Calculations on iridium ditelluride (IrTe2) in #164 with PBE+D3(BJ) (remark: without LO-TO splitting) yield a highest Γ-point phonon frequency of 177 1/cm.